Computed values

According to G0W0 with the Bethe-Salpeter equation (from r2SCAN), Hf₃SnO₈ (P2) has a G0W0-BSE energy of the first direct exciton of 5.61 eV and a calculated exciton binding energy included in the optical gap of 0.60 eV. According to G0W0 with the Bethe-Salpeter equation (from r2SCAN), AlTaO₄ (C2/m) has a G0W0-BSE energy of the first direct exciton of 5.70 eV and a calculated exciton binding energy included in the optical gap of 1.35 eV. At the G0W0 with the Bethe-Salpeter equation (from r2SCAN) level, SrB2Se4 (I422) shows a G0W0-BSE energy of the first direct exciton of 3.22 eV and a calculated exciton binding energy included in the optical gap of 0.19 eV. At the G0W0 with the Wannier-Mott model (from r2SCAN) level, InTeS (P2₁/c) (remark: with the binding by the Wannier-Mott model) shows a G0W0-BSE energy of the first direct exciton of 1.71 eV.